First-principles data

1. a-SiO2 (4.1 OH/nm²), reaction [C2H3O2]* + Ru(EtCp)(dmpd) → dmpd* + [C2H3O2]Ru(EtCp)* (Ru(EtCp)(dmpd) = (2,4-dimethylpentadienyl)(ethylcyclopentadienyl)ruthenium) at a full inhibitor layer of acetic acid (bound by AcOH + OH* → C2H3O2* + H2O; 3.4 per nm²), 1.45 nm² supercell, gas pressure 10 Pa: transition-state theory on HSE06-D3(BJ)//r²SCAN+rVV10 (remark: not checked against measurements; a higher saddle may lie on the way; crowded by its periodic images; from a constrained structure, not a true saddle; one patch of a glass that a learned potential made; the slab has a lower form; with estimated vibrations) log10[k(250 °C)/s⁻¹] for the adsorbed precursor state reacting -16.6
2. a-Si3N4 slab terminated by NH2 (4.3 nm⁻²) and NH (4.3 nm⁻²), reaction [C4H11N]* + HfCl4 → [C4H11N]·HfCl4* at a full inhibitor layer of butylamine (bound by BuNH2 → C4H11N*; 1.7 per nm²), 1.16 nm² supercell, gas pressure 10 Pa: transition-state theory on rev-vdW-DF2//r²SCAN+rVV10 (remark: not checked against measurements; an unconfirmed saddle; its edge-sharing tetrahedra may be unusually reactive; one patch of a glass that a learned potential made; the reference layer relaxed to a lower form; the slab has a lower form; with estimated vibrations) log10[k(250 °C)/s⁻¹] for the adsorbed precursor state reacting -1.2
3. a-HfO2 (6.7 OH/nm²), reaction MoO2Cl2 → MoO2Cl* + Cl* at a full inhibitor layer of (dimethylamino)trimethylsilane (bound by SiMe3(NMe2) + H* → SiC3H9* + C2H7N; 2.5 per nm²), 1.19 nm² supercell, gas pressure 10 Pa: transition-state theory on optB88-vdW//r²SCAN+rVV10 (remark: not checked against measurements; one patch of a glass that a learned potential made; with estimated vibrations) log10[k(400 °C)/s⁻¹] for the adsorbed precursor state reacting 3.5